{"formula": "Y2BaSe3", "sg": "No. 164", "xc": "r²SCAN+rVV10", "shear modulus of elasticity [GPa]": 35, "Young modulus [GPa]": 90}
{"formula": "Ir8SnCu8Sr15O48", "sg": "No. 1", "xc": "r²SCAN+U", "average volume per atom [Å³ per atom]": 12.3}
{"formula": "Zn16Si7CO40", "sg": "Cm", "xc": "r²SCAN", "average volume per atom [Å³ per atom]": 13.3}
{"formula": "Bi2LaLi2Na", "sg": "No. 164", "xc": "r²SCAN+rVV10", "magnetization M [μB/atom]": 0.00}